First-principles data

[GGA-PBEsol] asymmetric 45.0° grain boundary (4 -4 1)/(-1 -14 10) (Σ99) in fluorite CoSi2 (remark: not checked against measurements): grain boundary energy = 1.28 J/m²
[r²SCAN] Σ19 (532)[-111] symmetric tilt grain boundary in fcc Al (remark: this method missed its lab check): grain boundary energy = 0.654 J/m², excess volume per area = 0.45 Å
[RPBE] Σ3 [1-10] asymmetric tilt grain boundary with boundary planes (441) and (225) in bcc W (remark: the same calculation in r2SCAN missed its lab check): grain boundary energy = 2.087 J/m²
[RPBE] Σ9 (7 7 10)/(-1 -1 14)[1-10] asymmetric tilt grain boundary in bcc Mo (remark: the same calculation in r2SCAN missed its lab check): grain boundary energy = 2.019 J/m²
[RPBE] the asymmetric 35.4° grain boundary (1 -4 1)/(-11 -4 5) (Σ27) in fcc Cu (remark: not checked against measurements): grain boundary energy = 0.84 J/m²
[RPBE] Σ5 (310)[001] symmetric tilt grain boundary in bcc Nb (remark: the same calculation in r2SCAN missed its lab check): grain boundary energy = 1.138 J/m²
[GGA-PBEsol] the Σ29 (520)[001] symmetric tilt grain boundary in diamond-cubic Ge (remark: not checked against measurements; may depend on the cell's size): grain boundary energy = 0.372 J/m²
[RPBE] the Σ85 (760)[001] symmetric tilt grain boundary in fcc Ir (remark: the same calculation in r2SCAN missed its lab check; a lower structure may exist; may depend on the cell's size): grain boundary energy = 1.322 J/m²
[RPBE] the (411) twin boundary in C11b MoSi2 (remark: not checked against measurements): grain boundary energy = 1.783 J/m²
[RPBE] Σ13 [001] symmetric tilt grain boundary with (510) boundary planes in RhAl (CsCl structure) (remark: not checked against measurements): grain boundary energy = 1.149 J/m²
[r²SCAN] Σ15 (5-12)[11-2] symmetric tilt grain boundary in rock-salt TiN (remark: not checked against measurements): grain boundary energy = 2.602 J/m², excess volume per area = 1.11 Å
[GGA-PBEsol] asymmetric 43.1° grain boundary (3 -15 5)/(13 -9 3) (Σ37) in fcc Rh (remark: not checked against measurements): grain boundary energy = 1.79 J/m²
[r²SCAN] the Σ5 (001) twist grain boundary in L12 Al3Sc (remark: not checked against measurements): grain boundary energy = 0.87 J/m², excess volume per area = 0.35 Å
[r²SCAN] Σ3 (55-1)/(117)[1-10] asymmetric tilt boundary in a diamond-cubic Si bicrystal (remark: not checked against measurements; may depend on the cell's size): grain boundary energy = 0.538 J/m², excess volume per area = 0.07 Å
[GGA-PBEsol] (13 -9 -4 1)/(-12 5 7 9) asymmetric grain boundary (72°) in hcp Ru (remark: not checked against measurements): grain boundary energy = 2.23 J/m²
[GGA-PBEsol] 30° (-1 -5 7)/(1 -7 5) asymmetric grain boundary in C54-TiSi₂, with a the shortest axis and c the longest (remark: not checked against measurements): grain boundary energy = 1.52 J/m²
[r²SCAN] asymmetric 40.5° grain boundary (5 -14 3)/(-5 -13 6) (Σ23) in CsCl-type NiAl (remark: not checked against measurements): grain boundary energy = 1.38 J/m²
[RPBE] 90° (-7 -4 5)/(1 -2 1) asymmetric grain boundary in θ-CuAl₂ (remark: not checked against measurements): grain boundary energy = 0.38 J/m²
[RPBE] 83° (1 0 -1)/(-3 3 -2) asymmetric grain boundary in C11b WSi₂ (remark: not checked against measurements): grain boundary energy = 1.61 J/m²
[r²SCAN] Σ7 (21-30)[0001] symmetric tilt grain boundary in hcp Hf (remark: this method missed its lab check): grain boundary energy = 0.731 J/m², excess volume per area = 0.06 Å
[r²SCAN] asymmetric 43.2° grain boundary (5 -8 4)/(-10 -2 1) (Σ35) in fluorite NiSi2 (remark: not checked against measurements): grain boundary energy = 1.11 J/m²